Simulation summary

Within r2SCAN+rVV10, a surface Si atom (bonded to 4 Ni and Si, and to O of the adsorbate; level with the adsorbate-free surface's top heavy atom) beside intact adsorbed Si(OEt)4 on clean NiSi(010) slab (Miller indices referred to the Pnma cell with b shortest) (coverage 0.44 per nm²) (remark: the thin slab distorts; the surface is metastable, as it has a lower form) is found to have a smallest bond length d(Si–Ni) of 2.26 Å, a distance from Si to its farthest bonded Ni neighbor of 2.37 Å, a Si-Si bond distance of 2.46 Å and a bond length between surface Si and adsorbate O of 1.95 Å.